Simulation summary

Crystal  Space group  Functional  DOS within ~0.4 eV of E<sub>F</sub> [states/eV per atom]
WPd<sub>2</sub>Cu  Fmmm, No. 69  r²SCAN  0.711